First-principles data

We ran PBEsol on the (010) surface of GeSi2N4 (P21/m) (4.4 Å film) and found that its electron affinity is 5.31 eV.